Computed values

1. Sr2Cu3O4Cl2 (I4/mmm): PBEsol+U optical permittivity ε_opt 4.93, ionic dielectric constant ε_ion 5.68, optical index n 2.22, birefringence 0.570, below-gap reflectance 0.143, high-frequency polarizability α_∞ 25.0 Å³ per formula unit